Relaxed structures from a DFT study of the reaction N2H4* + Cl* → NH2NH* + HCl* on Ir(111) precovered with 7.8 Cl per nm²

They can include metastable forms and reference structures, such as a clean host or a free molecule. Learned potentials proposed many of the starting structures, and made any amorphous part.

A slab (Cl8Ir96), relaxed in rev-vdW-DF2 with the first 64 atoms held:
104
Lattice="10.9144 0 0 -5.4572 9.4522 0 0 0 30" pbc="T T F"
Ir 1.364 0.788 6
Ir 4.093 0.788 6
Ir 6.822 0.788 6
Ir 9.55 0.788 6
Ir 0 3.151 6
Ir 2.729 3.151 6
Ir 5.457 3.151 6
Ir 8.186 3.151 6
Ir -1.364 5.514 6
Ir 1.364 5.514 6
Ir 4.093 5.514 6
Ir 6.822 5.514 6
Ir -2.729 7.877 6
Ir 0 7.877 6
Ir 2.729 7.877 6
Ir 5.457 7.877 6
Ir 0 0 8.228
Ir 2.729 0 8.228
Ir 5.457 0 8.228
Ir 8.186 0 8.228
Ir -1.364 2.363 8.228
Ir 1.364 2.363 8.228
Ir 4.093 2.363 8.228
Ir 6.822 2.363 8.228
Ir -2.729 4.726 8.228
Ir 0 4.726 8.228
Ir 2.729 4.726 8.228
Ir 5.457 4.726 8.228
Ir -4.093 7.089 8.228
Ir -1.364 7.089 8.228
Ir 1.364 7.089 8.228
Ir 4.093 7.089 8.228
Ir 0 1.575 10.456
Ir 2.729 1.575 10.456
Ir 5.457 1.575 10.456
Ir 8.186 1.575 10.456
Ir -1.364 3.938 10.456
Ir 1.364 3.938 10.456
Ir 4.093 3.938 10.456
Ir 6.822 3.938 10.456
Ir -2.729 6.301 10.456
Ir 0 6.301 10.456
Ir 2.729 6.301 10.456
Ir 5.457 6.301 10.456
Ir -4.093 8.665 10.456
Ir -1.364 8.665 10.456
Ir 1.364 8.665 10.456
Ir 4.093 8.665 10.456
Ir 1.364 0.788 12.684
Ir 4.093 0.788 12.684
Ir 6.822 0.788 12.684
Ir 9.55 0.788 12.684
Ir 0 3.151 12.684
Ir 2.729 3.151 12.684
Ir 5.457 3.151 12.684
Ir 8.186 3.151 12.684
Ir -1.364 5.514 12.684
Ir 1.364 5.514 12.684
Ir 4.093 5.514 12.684
Ir 6.822 5.514 12.684
Ir -2.729 7.877 12.684
Ir 0 7.877 12.684
Ir 2.729 7.877 12.684
Ir 5.457 7.877 12.684
Ir 2.724 0.005 14.946
Ir 1.376 2.355 14.877
Ir 4.113 2.363 14.887
Ir 6.835 2.365 14.945
Ir 9.546 2.356 14.88
Ir 0.006 4.736 14.876
Ir 2.731 4.729 14.939
Ir 5.46 4.716 14.944
Ir 8.184 4.718 14.937
Ir -4.082 7.089 14.941
Ir -1.371 7.1 14.889
Ir 1.364 7.077 14.945
Ir 4.094 7.091 14.941
Ir -5.447 9.45 14.94
Ir 0.003 9.45 14.858
Ir 2.726 9.434 14.887
Ir 0.043 1.565 17.046
Ir -1.377 3.908 17.037
Ir 1.359 3.969 17.038
Ir 1.346 8.647 17.05
Ir 8.196 1.546 17.091
Ir 2.758 1.583 17.087
Ir 5.491 1.558 17.052
Ir 4.111 3.928 17.11
Ir -2.721 6.309 17.103
Ir -0.015 6.309 17.094
Ir 5.464 6.297 17.077
Ir -1.359 8.689 17.055
Ir 4.087 8.653 17.104
Ir 6.833 3.939 17.163
Ir 2.742 6.293 17.163
Ir -4.09 8.66 17.164
Cl 0.007 3.151 18.982
Cl 0.009 9.446 19.049
Cl 8.913 0.406 19.134
Cl 3.386 2.777 19.133
Cl -1.367 6.252 19.134
Cl 6.84 3.896 19.472
Cl 2.708 6.312 19.473
Cl -4.051 8.686 19.472
